When Ti2NbZn (space group I4/mmm) is calculated with HSE06 hybrid DFT (remark: doubtful: it includes the strain energy of another functional's geometry), the formation energy is -0.04 eV/atom. We ran DFT (PBEsol) on NbTa₃As₂P₂ (space group #8) and found that its formation energy is -0.83 eV/atom. When Ti2Co3Si (space group P63/mmc) is calculated with HSE06 hybrid DFT (remark: doubtful: it includes the strain energy of another functional's geometry), the formation energy is -0.27 eV/atom. When ScMnPt2 (space group I4/mmm) is calculated with DFT (PBEsol), the formation energy is -0.76 eV/atom.